* O interstitial in amorphous In-Ga-Zn-O (In:Ga:Zn = 3:1:1), at a site where it rests at charge 0 as a peroxide ion, with O bonded to Zn at 1.97 Å, Ga at 2.04 Å, and O bonded to In at 2.09 Å, In at 2.19 Å: DD-PBE0 (remark: a learned potential made the glass; not checked against measurements, and a related check on crystals missed; one site in one model; includes a lasting rearrangement of the glass) transition level below conduction band (0/-2) 0.80 eV
* self-trapped holes (a peroxide at charge +2) in amorphous In-Zn oxide (In:Zn = 5:1), on atoms within a few Å of an O site at the top of the valence band, originally bonded to In at 2.16 Å, In at 2.16 Å, In at 2.25 Å, In at 2.49 Å: r2SCAN meta-GGA (remark: a learned potential made the glass; not checked against measurements, and a related check on crystals missed; one site in one model) transition level below conduction band (+2/0) 1.00 eV, transition level above valence band (+2/0) 0.03 eV
* tetragonal lead titanate, H_i center: HSE06 hybrid DFT (remark: a lower state may be missing; a charge may not be stable; the host's gap is unsure) transition level below conduction band (+1/0) 0.34 eV, transition level below conduction band (0/-1) 0.13 eV
* H interstitial in amorphous In-Mg-O (In:Mg = 5:1), mean over samples: HISS (remark: a learned potential made the glass; not checked against measurements; some of its traps are shallow in r2SCAN, and may ionise in a larger cell) transition level below conduction band (+1/-1, between each charge's most stable site) -0.67 eV
* ferroelectric lithium niobate [R3c, rhombohedral], W_Nb center: DD-RSH-CAM (remark: spin-orbit coupling matters here, and is left out; less sure for a partly filled d or f shell; the carriers may be the host's own; a charge may not be stable) transition level below conduction band (-1/-2) 0.45 eV
* Pb atom occupying the N lattice site of a freestanding h-BN single layer: dielectric-dependent range-separated hybrid r²SCAN (remark: the conduction band edge is a weakly bound state; such values missed their lab check) transition level below conduction band (+2/+1) 7.84 eV, transition level below conduction band (+1/0) 5.00 eV, transition level below conduction band (0/-1) 2.49 eV
* V_O in amorphous In-Ga-Zn-O (In:Ga:Zn = 1:3:2 at. ratio), 168-atom sample no. 1: HSE06 hybrid DFT (remark: a learned potential made the glass; not checked against measurements; the RPA puts such levels lower in energy; corrected for the glass's own relaxation) transition level below conduction band (+2/0, between each charge's most stable site) -0.10 eV
* interstitial H in amorphous In-Ge oxide (In:Ge = 5:1), mean over samples: HSE06 (relaxed in HSE06) (remark: a learned potential made the glass; not checked against measurements; the RPA puts such levels lower in energy; some of its traps are shallow in r2SCAN, and may ionise in a larger cell) transition level below conduction band (+1/-1, between each charge's most stable site) -0.74 eV
* interstitial O in amorphous InGaZnO4 of low density (5.53 g/cm³), at a site where it rests at charge 0 as a peroxide ion, with O bonded to Zn at 1.96 Å, In at 2.13 Å, and O bonded to In at 2.18 Å, In at 2.24 Å, In at 2.33 Å: DD-PBE0 (remark: a learned potential made the glass; not checked against measurements, and a related check on crystals missed; one site in one model; includes a lasting rearrangement of the glass) transition level below conduction band (0/-2) 1.37 eV
* one N atom replacing one O atom in amorphous In-Ga oxide (In:Ga atomic ratio 1:5), at an O site originally bonded to Ga at 1.86 Å, Ga at 1.89 Å, In at 2.08 Å: r2SCAN meta-GGA (remark: a learned potential made the glass; not checked against measurements, and a related check on crystals missed; the RPA puts such levels lower in energy; one site in one model; includes a lasting rearrangement of the glass) transition level below conduction band (+1/-1) 1.27 eV
* O vacancy binding two H atoms in amorphous Ga-Zn-O (Ga:Zn = 1:5), mean over sites: HSE06 (relaxed in HSE06) (remark: a learned potential made the glass; not checked against measurements; the RPA puts such levels lower in energy) transition level below conduction band (+2/0) 0.03 eV, transition level below conduction band (+2/0, after any downhill hop at each charge) 0.06 eV
* interstitial H in amorphous In-Ga-Sn-Zn oxide (In:Ga:Sn:Zn = 2:1:1:2), 145-atom sample no. 4: HSE06 (relaxed in HSE06) (remark: a learned potential made the glass; not checked against measurements; the RPA puts such levels lower in energy) transition level below conduction band (+1/-1, between each charge's most stable site, counting only the hydride at -1) -1.10 eV, transition level below conduction band (+1/-1, between each charge's most stable site) -0.78 eV